{"formula": "La2Sr (10-11) surface", "sg": "P-3m1", "case": "thickness t = 15.5 Å", "xc": "r2SCAN+D4", "surface energy γ [J/m2]": 0.64}